crystal; case; theory; remark; magnitude of the in-plane cation off-centering relative to the anions at the slab center [Å]; absolute out-of-plane polar displacement of the cations with respect to the anions at mid-film [Å]
unsupported (101) nanosheet comprising 8 cationic layers of t-Hf0.5Zr0.5O2 (P42/nmc); indexing cell 3.6 × 3.6 × 5.2 Å, alternate-plane Hf/Zr order, substitution per face: 4 × (2 F for one O) per 45 Å²; r2SCAN+rVV10; "not checked against measurements; it may have no barrier to the lower form; only metastable"; 0.029; 0.001